At the r²SCAN+D3(BJ) level, a 2D form of GaS (bilayer, 0° twist, S atop Ga) shows an E_vac − E_CBM of 3.7 eV. At the HSE06 level, a 2D form of MoTe2 (parallel bilayer, Te-on-Te stacking) shows an E_vac − E_CBM of 3.6 eV. At the PBE+D3(BJ) level, a 2D form of PbI2 (parallel bilayer, I-on-I stacking) shows an E_vac − E_CBM of 3.8 eV. According to LDA, a 2D form of WS2 (180°-twisted bilayer, S-on-W stacking) has an E_vac − E_CBM of 4.2 eV. According to HSE06, a sheet of TiSe2 (two layers, turned 180°, Se over Se) has an E_vac − E_CBM of 5.3 eV. According to LDA, a 2D form of Bi2S3 (bilayer, 0° twist, S atop Bi) has an E_vac − E_CBM of 5.6 eV. At the RPBE level, a 2D form of WSeTe (180°-twisted bilayer, Se-on-Te stacking) (remark: doubtful) shows an E_vac − E_CBM of 3.0 eV. According to HSEsol, a sheet of Bi2Te3 (two layers, parallel, Te over a deeper Te) has an E_vac − E_CBM of 4.5 eV. According to AM05, a 2D form of ordered HfNI0.5Br0.5 (180°-twisted bilayer, I-on-Hf stacking) (remark: doubtful) has an E_vac − E_CBM of 4.8 eV. According to LDA, a sheet of SnS2 (two layers, turned 180°, S over S) has an E_vac − E_CBM of 5.6 eV. At the LDA level, a 2D form of Y2Te2Se (parallel bilayer, Te-on-Te stacking) shows an E_vac − E_CBM of 5.3 eV. At the r²SCAN+D3(BJ) level, a 2D form of ordered In0.5Ga0.5Se0.5Te0.5 (bilayer, parallel stacking, Se above a hollow site) (remark: doubtful) shows an E_vac − E_CBM of 4.5 eV. According to PBE0@PBE, a 2D form of InS (bilayer, 0° twist, S atop In) has an E_vac − E_CBM of 4.1 eV. According to vdW-DF2, a 2D form of ordered In0.5Ga0.5S0.5Se0.5 (180°-twisted bilayer, S-on-Se stacking) (remark: doubtful) has an E_vac − E_CBM of 4.4 eV. According to revTPSS, a 2D form of GeC (parallel bilayer, C-on-C stacking) has an E_vac − E_CBM of 3.1 eV. According to r²SCAN+D3(BJ), a 2D form of BiSbTe3 (remark: doubtful) has an E_vac − E_CBM of 4.1 eV. At the LDA level, a 2D form of Bi2Se2Te shows an E_vac − E_CBM of 5.1 eV. According to PBEsol+D3, a 2D form of SbBiSeTe2 (double layer, interlayer rotation 180°, Te–Te eclipsed across the interface) (remark: doubtful) has an E_vac − E_CBM of 4.4 eV. According to PBE, a sheet of NiBr2 (two layers, turned 180°, Br over Br) has an E_vac − E_CBM of 5.2 eV. According to r2SCAN, a 2D form of ordered GaSe0.5S0.5 (bilayer, 0° twist, Se atop Ga) (remark: doubtful) has an E_vac − E_CBM of 4.1 eV. According to r²SCAN+rVV10, a 2D form of ScSbTe3 (two monolayers stacked with a 180° twist, tellurium above deeper-lying tellurium) (remark: doubtful) has an E_vac − E_CBM of 3.5 eV. According to PBE+D3, a 2D form of InSe has an E_vac − E_CBM of 4.4 eV. At the r²SCAN+rVV10 level, a sheet of PtSSe (two layers, parallel, Se over S) (remark: doubtful) shows an E_vac − E_CBM of 5.5 eV. At the PBE+D3(BJ) level, a 2D form of PtSe2 (bilayer, 0° twist, Se over deeper-lying Se) shows an E_vac − E_CBM of 4.6 eV. According to HSE06, a sheet of NiClBr (remark: doubtful) has an E_vac − E_CBM of 3.8 eV. At the HSEsol level, a 2D form of ZrSeTe (180°-twisted bilayer, Te-on-Zr stacking) (remark: doubtful) shows an E_vac − E_CBM of 5.2 eV. At the rev-vdW-DF2 level, a sheet of MoSe2 shows an E_vac − E_CBM of 4.0 eV. At the LDA level, a 2D form of CdI2 (double layer, interlayer rotation 180°, I–I eclipsed across the interface) shows an E_vac − E_CBM of 4.0 eV. According to PBE+D3(BJ), a sheet of ZrSSe (two layers, turned 180°, S over S) has an E_vac − E_CBM of 5.2 eV. At the r2SCAN level, a 2D form of BiSbSe3 (parallel bilayer, Se-on-Se stacking) (remark: doubtful) shows an E_vac − E_CBM of 5.0 eV. At the HSEsol level, a 2D form of SbGaSe2S (parallel bilayer, Se-on-Se stacking) (remark: doubtful) shows an E_vac − E_CBM of 4.8 eV. At the r²SCAN+D3(BJ) level, a sheet of GaSe (two layers, parallel, Se over Se) shows an E_vac − E_CBM of 3.6 eV.